DFT results

* ordered In$_{0.5}$Ga$_{0.5}$As (space group Cm), (010) slab, slab thickness = 6.2 Å: DFT (PBEsol) ionization potential 4.97 eV
* ferruccite (NaBF$_4$), (001) slab, slab thickness = 3.5 Å: r2SCAN meta-GGA ionization potential 9.62 eV
* 3R-LaCuO$_2$, (11$\bar{2}$0) slab, slab thickness = 9.6 Å: r2SCAN meta-GGA ionization potential 3.48 eV
* ordered PbS$_{0.75}$Te$_{0.25}$ (space group C2/m), (100) slab, slab thickness = 7.1 Å: DFT (PBE) ionization potential 5.23 eV